According to r2SCAN (on a learned potential's structure), the Ru grain boundary on (213̄0) with interstitial hole 2 occupied by C has a specific resistance of 0.7 fΩ m².
At the r2SCAN (on a learned potential's structure, mesh ang: 28, transmission mesh ang: 130) level, the Cu Σ27(115) grain boundary shows a specific resistance of 0.083 fΩ m².